First-principles data

Formula & Symmetry & Case & Method & Result \\
\hline
Pt-Cu-Zn compound Pt$_{2}$CuZn & Fm$\bar{3}$m & (110) facet, 4.2 Å film & PBEsol & mean distance to the nearest neighbour 2.597 Å; distance between the film's outermost nuclei 2.487 Å; shortest distance between two atoms 2.592 Å \\
In2PSb & P3m1 & neutral P-on-Sb antisite, 36-atom cell & PBEsol & mean outward shift of the defect site's first shell of neighbours -0.196 Å; largest shift of a host atom 0.205 Å \\
corundum-type In2O3 & R-3c & (0001) surface, 7.3 Å film & r²SCAN & surface energy 1.29 J/m² \\
tin silicide (SnSi$_{3}$) & R3m & antimony incorporated on the silicon sublattice ($\mathrm{Sb_{Si}}$) (site 2 of 6), 1 in 24 & r²SCAN & calculated gap between filled and empty levels 0.000 eV \\